When the step RhCl3(ad) + Al(ad) → RhCl2(ad) + AlCl(ad) on the Al/Rh termination of RhAl(110) is calculated with optB88-vdW//rev-vdW-DF2 (remark: this method puts whole depositions too far uphill), the reaction energy for separately adsorbed reactants and products is -1.74 eV.

When the conversion of adsorbed Mo(CH3)Cl3 and adsorbed hydrogen into adsorbed MoCl3 and adsorbed CH4 on Mo(110) is calculated with optB88-vdW//rev-vdW-DF2 (remark: this method puts whole depositions too far uphill; a bond is so stretched that an adsorbate may be little more than its pieces), the reaction energy for separately adsorbed reactants and products is 0.91 eV.

We ran rev-vdW-DF2 on the conversion of adsorbed C2H5 and adsorbed oxygen into adsorbed C2H4 and adsorbed OH on Ir(211) (remark: not checked against measurements) and found that its reaction energy for separately adsorbed reactants and products is -0.42 eV.

We ran rev-vdW-DF2 on the reaction Ru(CH3NC(CH3)NCH2)(Me-amd)* → Ru(Me-amd)* + CH3NC(CH3)NCH2* on Ru(0001) (Me-amd: N,N'-dimethylacetamidinate) (remark: this method puts whole depositions too far uphill) and found that its reaction energy for separately adsorbed reactants and products is 0.16 eV.

We ran rev-vdW-DF2 on the step MoOCl4* + Si* → MoOCl3* + SiCl* on the Si-terminated (112) facet of the tetragonal phase of MoSi2 (remark: this method puts whole depositions too far uphill; the surface itself rearranges) and found that its reaction energy for separately adsorbed reactants and products is -0.77 eV.

When the step NH3* + F* → NH2* + HF* on the Al-terminated γ-TiAl(110) surface is calculated with optB88-vdW//rev-vdW-DF2 (remark: not checked against measurements), the reaction energy for separately adsorbed reactants and products is 1.11 eV.

When the reaction SiH4* + Cl* → SiH3* + HCl* on Si-terminated C54-TiSi2(111) precovered with 7.3 Cl per nm² (1.36 nm² cell) is calculated with optB88-vdW//rev-vdW-DF2 (remark: not checked against measurements; the surface itself rearranges; the layer rearranges into a lower form than its reference; an adsorbed state may be short-lived; the layer has a lower arrangement that the search missed; may include a further rebuilding of the surface), the reaction energy for separately adsorbed reactants and products is 0.57 eV.

When the etch step *AlCl2 + *Cl → AlCl3(g) (the Al is an adatom, and takes Cl from the terrace) on NiAl(110) with 6.5 chlorine atoms per square nanometre on the terrace (0.92 nm² cell) is calculated with rev-vdW-DF2//r2SCAN+rVV10 (remark: not checked against measurements; another form of the site takes a further ligand with no barrier), the ΔE_rxn including desorption of the products is 1.41 eV, the surface reaction energy before product desorption is -0.14 eV and the energy change to the adsorbed product in its lowest-energy binding mode found is -0.58 eV.

We ran rev-vdW-DF2 on surface scission of the Hf–N(CH3)2 bond, Hf(N(CH3)2)* → Hf* + N(CH3)2*, on HfN(100) with mixed Hf/N termination (remark: this method puts whole depositions too far uphill; the program warned about an electronic state) and found that its reaction energy for separately adsorbed reactants and products is 0.92 eV.

We ran r2SCAN+rVV10//rev-vdW-DF2 on Al(CH3)2* + RhCl(CO)2* → Al(CH3)2Cl* + Rh(CO)2* on Rh(111) (remark: this method puts whole depositions too far uphill; the slab's lower magnetic state isn't used) and found that its reaction energy for separately adsorbed reactants and products is -0.06 eV.

When the reaction N-H* + Ru(dmpd)2 → N-Ru(dmpd)* + Hdmpd (Ru(dmpd)2 = bis(2,4-dimethylpentadienyl)ruthenium) at a full inhibitor layer of acetic acid (bound by AcOH + NH2* → C2H3O2* + NH3; 4.3 per nm²), less one molecule per cell, on a-Si3N4 with 4.3 NH2/nm² and 4.3 NH/nm² (1.16 nm² cell) is calculated with optB88-vdW//r2SCAN+rVV10 (remark: not checked against measurements; its edge-sharing tetrahedra may be unusually reactive; one patch of a glass that a learned potential made; the slab has a lower form), the reaction energy to the fully separated products, referenced to the separated reactants is 0.94 eV.

When the reaction CoCp(CO)2* + H* → Co(CO)2* + CpH* on Co/Si-terminated CoSi2(110) is calculated with RPBE//rev-vdW-DF2 (remark: this method puts whole depositions too far uphill), the reaction energy for separately adsorbed reactants and products is -0.98 eV.

We ran rev-vdW-DF2//r2SCAN+rVV10 on the reaction HfCl4 → HfCl3* + Cl* at a full inhibitor layer of ethanol (bound by EtOH → C2H5O* + ½ H2; 6.7 per nm²) on bare tungsten(110) (1.48 nm² cell) (remark: not checked against measurements; a product has no bond to the surface, and might desorb; includes a rearrangement of the surface; the inhibitors move aside, over an unknown barrier) and found that its adsorbed-product state energy with respect to the isolated reactants is -1.12 eV.

We ran optB88-vdW//rev-vdW-DF2 on surface scission of the Ni–CH3C(O)CHC(CH2)O bond, Ni(CH3C(O)CHC(CH2)O)* → Ni* + CH3C(O)CHC(CH2)O*, on NiSi(111) with mixed Ni/Si termination (remark: this method puts whole depositions too far uphill) and found that its reaction energy for separately adsorbed reactants and products is -0.53 eV.

When the reaction O-H* + MoCl5 → O-MoCl4* + HCl at a full inhibitor layer of (dimethylamino)trimethylsilane (bound by SiMe3(NMe2) + H* → SiC3H9* + C2H7N; 2.8 per nm²) on a-SiO2 (4.1 OH/nm²) (1.45 nm² cell) is calculated with r2SCAN+rVV10 (remark: not checked against measurements; one patch of a glass that a learned potential made; the separated products may be too high; the slab has a lower form), the reaction energy to the fully separated products, referenced to the separated reactants is 0.57 eV.

When the etch step (*F)3(*O)2(*OH)ZrF → the surface without it + ZrF4(g) (ZrF4 leaving; once the site has reacted with 4 HF) on clean monoclinic ZrO2(-111) surface (1.33 nm² cell) is calculated with RPBE//r2SCAN+rVV10 (remark: not checked against measurements; other bonds change too), the reaction energy to the separated products, at the best site found is 0.37 eV.

When the reaction B-O + NH3 → B-NH2 + H-O of one molecule with one B-O bond in B-doped silica glass with B/Si = 4/15 (simulated as Si30B8O72) (lowest found in a search over such bonds) is calculated with r2SCAN+rVV10 (remark: this method missed its lab check on reaction energies; the glass is a bond-switching model), the E(product) − E(empty glass) − E(free molecule) is -0.67 eV.

We ran RPBE//rev-vdW-DF2 on the surface reaction CHNH2_ads → NH2_ads + CH_ads at the Co/Si-terminated (100) surface of CoSi (remark: not checked against measurements) and found that its reaction energy for separately adsorbed reactants and products is -0.33 eV.

When CHC(C)NCHC(ads) → CCHNCC(ads) + CH(ads) on Ni(111) is calculated with rev-vdW-DF2 (remark: not checked against measurements), the reaction energy for separately adsorbed reactants and products is -0.17 eV.

We ran optB88-vdW//r2SCAN+rVV10 on the reaction C6H6N* + H* → aniline at a full inhibitor layer of aniline (bound by aniline + OH* → C6H6N* + H2O; 4.2 per nm²) on a-HfO2 (6.7 OH/nm²) (1.19 nm² cell) (remark: r2SCAN+rVV10 missed its lab check on layers' densities and losses; one patch of a glass that a learned potential made) and found that its ΔE_rxn (adsorbed products) is -0.50 eV.

We ran RPBE//rev-vdW-DF2 on the reaction Ru(tmm)* → Ru* + tmm* on Al-terminated RuAl(100) (tmm: trimethylenemethane) (remark: this method puts whole depositions too far uphill) and found that its reaction energy for separately adsorbed reactants and products is 0.01 eV.

When the reaction CpH* → (Cp)* + H* on Al-terminated θ-CuAl2(001) is calculated with r2SCAN+rVV10//rev-vdW-DF2 (remark: not checked against measurements), the reaction energy for separately adsorbed reactants and products is 0.64 eV.

We ran r2SCAN+rVV10//rev-vdW-DF2 on the reaction cyclo[CH2CH2CH2CH2CH2CH]* → cyclo[CH2CH2CH2CH2CHCH]* + H* on Si-terminated TiSi(210) (axes b < c < a) (remark: not checked against measurements) and found that its reaction energy for separately adsorbed reactants and products is 0.32 eV.

When the reaction Ti(C6H6)2* → Ti(C6H6)* + C6H6* on Al-terminated Al3Ti(110) is calculated with r2SCAN+rVV10//rev-vdW-DF2 (remark: this method puts whole depositions too far uphill), the reaction energy for separately adsorbed reactants and products is -1.31 eV.